First-principles data

* Ra4Hf3S10 [I4/mmm]: r2SCAN+rVV10 5d orbital population per Hf atom (occupied states) 2.7, 3p orbital population per S atom (occupied states) 5.0, occupied S 3p band centre relative to the VBM -2.16 eV
* SrGaSi [P-6m2]: r²SCAN C11 146 GPa, C12 41.7 GPa, C13 21.9 GPa, C33 89.0 GPa, C44 41.7 GPa
* PdAu2Zn7 [P3m1]: r²SCAN interband ε_2 at 0.5 eV 122, interband ε_2 at 0.75 eV 72, interband ε_2 at 1 eV 51, interband ε_2 at 1.25 eV 32, interband ε_2 at 1.5 eV 15, interband ε_2 at 2 eV 8.1
* W5Mo4 [C2/m]: r²SCAN average Bader volume of W 16.4 Å3, average Bader volume of Mo 15.0 Å3